Simulation summary

With r2SCAN, we obtain for Ba₈RhIn₂ (C2/m, No. 12) (remark: metallic, and in good metals electrons carry most of the heat) a B/G of 2.14, a longitudinal speed of sound of 1.98 km s⁻¹, a shear sound velocity of 1.06 km s⁻¹, an average sound velocity of 1.19 km s⁻¹, a θD of 95 K and a minimum lattice thermal conductivity of 0.17 W/(m·K).

With r2SCAN, we obtain for Li₄BiCuO₆ (C2, No. 5) a number of 6s electrons per bismuth atom in filled states of 1.0, a bismuth 6s band centre (filled states only, valence band top at zero) of -8.78 eV, a number of 6p electrons per bismuth atom in filled states of 1.1, a bismuth 6p band centre (filled states only, valence band top at zero) of -4.21 eV, a number of 3d electrons per copper atom in filled states of 8.9 and a copper 3d band centre (filled states only, valence band top at zero) of -3.34 eV.

Calculations on BaLa4Se5 (C2/m) with r²SCAN+rVV10 yield a ΔEf of -2.3 eV per atom.

With r2SCAN, we obtain for ScRu₂SiC (Cmcm, No. 63) a reflectance (λ = 450 nm) of 46 %, a reflectance (λ = 550 nm) of 50 %, a reflectance (λ = 633 nm) of 53 % and a reflectance (λ = 650 nm) of 52 %.

Calculations on Y2MoCoSi2C (Cm) with r2SCAN yield a ⟨q_Bader⟩(Y) of 1.71 e, a ⟨q_Bader⟩(Mo) of 0.24 e, a ⟨q_Bader⟩(Co) of -0.34 e, a ⟨q_Bader⟩(Si) of -0.89 e and a ⟨q_Bader⟩(C) of -1.54 e.

Calculations on Tm₂Cu₂O₅ (Pna2₁, No. 33) with r²SCAN shifted to the HSE06 gap yield a refractive index n along [100] at λ = 589 nm of 2.06, a nb(589 nm) of 1.96 and a RI at 589 nm (along c) of 2.04.

Calculations on Y₃Ir (Cmcm, No. 63) with r2SCAN yield a magnetization M of 0.1 μ_B/atom.

Calculations on C₁₂H₈CdN₂O₄S (P-42₁m, No. 113) with r²SCAN+rVV10 yield a ⟨q_Bader⟩(N) of -1.31 e, a ⟨q_Bader⟩(H) of 0.11 e, a ⟨q_Bader⟩(Cd) of 1.41 e, a ⟨q_Bader⟩(C) of 0.16 e, a ⟨q_Bader⟩(O) of -1.42 e and a ⟨q_Bader⟩(S) of 4.08 e.

With r2SCAN, we obtain for Zr2AuGa2 (C2/m) a volume-specific absorption cross-section σ_abs/V of a small sphere in H₂O (400–700 nm) of 15 μm²/μm³ and a volume-specific absorption cross-section σ_abs/V of a small sphere in H₂O (700–1350 nm) of 5.7 μm²/μm³.

Calculations on MnVF5 (Immm) with r²SCAN+U yield a number of 3d electrons per manganese atom in filled states of 5.1, a manganese 3d band centre (filled states only, valence band top at zero) of -2.92 eV, a number of 3d electrons per vanadium atom in filled states of 2.9, a vanadium 3d band centre (filled states only, valence band top at zero) of -2.45 eV, a number of 2p electrons per fluorine atom in filled states of 5.7 and a fluorine 2p band centre (filled states only, valence band top at zero) of -5.10 eV.

With r2SCAN, we obtain for WMoMn₄ (F-43m, No. 216) a calculated Eg of 0.0 eV.

Calculations on Mg₂In₃TiS₈ (R-3m, No. 166) with r2SCAN yield a magnetization M of 0.1 μ_B/atom.

With r2SCAN, we obtain for EuPtGe₃ (I4mm, No. 107) a DOS at EF of 0.38 per eV per atom.

Calculations on Y₃AuN (Pm-3m, No. 221) with r2SCAN yield a CIELAB lightness L* of 72, a CIE 1976 a* coordinate of -5, a yellowness (b*) of -3 and a CIELAB chroma of 6.

With r2SCAN, we obtain for FeRh₉Pt₂ (P4/mmm, No. 123) a ΔEf of 0.0 eV per atom.

Calculations on Mg₆Sn₂Ge (P-3m1, No. 164) with r2SCAN yield a C11 of 101 GPa, a C12 of 23.7 GPa, a C13 of 20.8 GPa, a C33 of 106 GPa, a C44 of 38.9 GPa and a C14 of -2.5 GPa.